DFT results

When VTl2NaBr6 (R-3) is calculated with r2SCAN+U+rVV10, the effective density of states at the valence band edge at 300 K is 2.9e+20 per cm³, the energy offset ΔE to the next same-spin valence band is 0.00 eV and the energy separation between the spin-up and spin-down valence-band maxima is 0.23 eV.
When C32H26Mn2N4O10 (P-1) is calculated with r2SCAN+rVV10, the effective density of states at the valence band edge at 300 K is 3.9e+20 per cm³, the energy offset ΔE to the next same-spin valence band is 0.00 eV and the energy separation between the spin-up and spin-down valence-band maxima is 1.88 eV.
We ran r2SCAN+U+rVV10 on VNa3K3Cl8 (R-3m) and found that its effective density of states at the valence band edge at 300 K is 1.9e+21 per cm³, its energy offset ΔE to the next same-spin valence band is 0.00 eV and its energy separation between the spin-up and spin-down valence-band maxima is 2.42 eV.
When IrSrF6 (C2/m) is calculated with DFT (r2SCAN), the effective density of states at the valence band edge at 300 K is 6.3e+20 per cm³, the energy offset ΔE to the next same-spin valence band is 0.01 eV and the energy separation between the spin-up and spin-down valence-band maxima is 0.25 eV.
When PaTh4O10 (I4/m) is calculated with DFT (r2SCAN), the effective density of states at the valence band edge at 300 K is 2.2e+20 per cm³.
When CrNa3O4 (P2_1) is calculated with r2SCAN+U, the effective density of states at the valence band edge at 300 K is 4.9e+20 per cm³, the energy offset ΔE to the next same-spin valence band is 0.00 eV and the energy separation between the spin-up and spin-down valence-band maxima is 2.44 eV.
When CrCd2LiF8 (Cmmm) is calculated with r2SCAN+U, the effective density of states at the valence band edge at 300 K is 4.8e+20 per cm³, the energy offset ΔE to the next same-spin valence band is 0.00 eV and the energy separation between the spin-up and spin-down valence-band maxima is 1.58 eV.
When PuKRbCl6 (P-31c) is calculated with r2SCAN+rVV10, the effective density of states at the valence band edge at 300 K is 3.9e+20 per cm³, the energy offset ΔE to the next same-spin valence band is 0.00 eV and the energy separation between the spin-up and spin-down valence-band maxima is 0.71 eV.
We ran r2SCAN+rVV10 on AgYEuTe3 (Cmcm) and found that its effective density of states at the valence band edge at 300 K is 1.3e+21 per cm³, its energy offset ΔE to the next same-spin valence band is 0.00 eV and its energy separation between the spin-up and spin-down valence-band maxima is 0.70 eV.
When Rb6MnCl8 (Fm-3m) is calculated with r2SCAN+U+rVV10, the effective density of states at the valence band edge at 300 K is 1.3e+21 per cm³, the energy offset ΔE to the next same-spin valence band is 0.00 eV and the energy separation between the spin-up and spin-down valence-band maxima is 0.92 eV.
When CoSr2LiN2 (P4_2/mnm) is calculated with DFT (r2SCAN), the effective density of states at the valence band edge at 300 K is 5.2e+20 per cm³, the energy offset ΔE to the next same-spin valence band is 0.00 eV and the energy separation between the spin-up and spin-down valence-band maxima is 0.15 eV.
When Lu13Gd3O24 (C2) is calculated with DFT (r2SCAN), the effective density of states at the valence band edge at 300 K is 1.8e+20 per cm³, the energy offset ΔE to the next same-spin valence band is 0.00 eV and the energy separation between the spin-up and spin-down valence-band maxima is 0.04 eV.
When RaFeTeO6 (P312) is calculated with r2SCAN+U, the effective density of states at the valence band edge at 300 K is 1.5e+20 per cm³, the energy offset ΔE to the next same-spin valence band is 0.93 eV and the energy separation between the spin-up and spin-down valence-band maxima is 0.88 eV.
We ran r2SCAN+U on Li2CdCoF6 (R3) and found that its effective density of states at the valence band edge at 300 K is 3.7e+21 per cm³, its energy offset ΔE to the next same-spin valence band is 0.00 eV and its energy separation between the spin-up and spin-down valence-band maxima is 0.85 eV.
We ran r2SCAN+rVV10 on C8H12Cl2CuN6 (P21/c) and found that its effective density of states at the valence band edge at 300 K is 7.3e+20 per cm³, its energy offset ΔE to the next same-spin valence band is 0.00 eV and its energy separation between the spin-up and spin-down valence-band maxima is 0.38 eV.
We ran DFT (r2SCAN) on AmCm3V4O16 (C222) and found that its effective density of states at the valence band edge at 300 K is 6.6e+20 per cm³, its energy offset ΔE to the next same-spin valence band is 0.07 eV and its energy separation between the spin-up and spin-down valence-band maxima is 1.31 eV.
When CaV4O8 (C2/m) is calculated with r2SCAN+U, the effective density of states at the valence band edge at 300 K is 7.1e+19 per cm³, the energy offset ΔE to the next same-spin valence band is 0.23 eV and the energy separation between the spin-up and spin-down valence-band maxima is 2.43 eV.
We ran r2SCAN+U+rVV10 on VF4 (vanadium(IV) fluoride) (C2/c) and found that its effective density of states at the valence band edge at 300 K is 5e+20 per cm³, its energy offset ΔE to the next same-spin valence band is 0.36 eV and its energy separation between the spin-up and spin-down valence-band maxima is 2.93 eV.
When VLiCsCl6 (P312) is calculated with r2SCAN+U+rVV10, the effective density of states at the valence band edge at 300 K is 5.5e+20 per cm³, the energy offset ΔE to the next same-spin valence band is 0.41 eV and the energy separation between the spin-up and spin-down valence-band maxima is 0.50 eV.
When Mo3K2CsF12 (R-3m) is calculated with r2SCAN+U, the effective density of states at the valence band edge at 300 K is 4.6e+20 per cm³, the energy offset ΔE to the next same-spin valence band is 0.15 eV and the energy separation between the spin-up and spin-down valence-band maxima is 0.23 eV.
When UNiBaSe3 (Cmcm) is calculated with r2SCAN+rVV10, the effective density of states at the valence band edge at 300 K is 5.7e+19 per cm³, the energy offset ΔE to the next same-spin valence band is 0.05 eV and the energy separation between the spin-up and spin-down valence-band maxima is 0.33 eV.
When K3GdB6H24 (P2_1/c) is calculated with DFT (r2SCAN), the effective density of states at the valence band edge at 300 K is 1.2e+20 per cm³, the energy offset ΔE to the next same-spin valence band is 0.00 eV and the energy separation between the spin-up and spin-down valence-band maxima is 0.10 eV.
We ran DFT (r2SCAN) on Na6Cu9P8O32 (P-1) and found that its effective density of states at the valence band edge at 300 K is 9.6e+19 per cm³, its energy offset ΔE to the next same-spin valence band is 0.24 eV and its energy separation between the spin-up and spin-down valence-band maxima is 0.30 eV.
When Zr3NpN6 (R-3) is calculated with DFT (r2SCAN), the effective density of states at the valence band edge at 300 K is 9.1e+20 per cm³, the energy offset ΔE to the next same-spin valence band is 0.26 eV and the energy separation between the spin-up and spin-down valence-band maxima is 0.10 eV.